When a Cl atom (bonded to B; accepting an H bond from N; one of 2 alike) of intact adsorbed BCl3 on aminated (001) surface of monoclinic HfO2 with 3.8 bridging NH2 and 3.8 bridging OH groups per nm² (coverage 0.95 per nm²) is calculated with r2SCAN+rVV10 (remark: the surface is metastable, as it has a lower form), the Cl–B bond length is 1.85 Å, the H-bond distance as acceptor, measured to the H on the donor N is 2.27 Å and the height relative to the topmost heavy atom of the surface before adsorption is 2.1 Å. We ran r2SCAN+rVV10//rev-vdW-DF2 on NH2 adsorbed on Ir(111) precovered with 1.9 hfac per nm² (1.61 nm² cell, hfac: hexafluoroacetylacetonate) (remark: the same calculation in rev-vdW-DF2 missed its lab check on clean surfaces; the layer rearranges into a higher form than its reference, and a lower one may exist) and found that its formation energy relative to NH3(g) and H2(g) is -0.82 eV.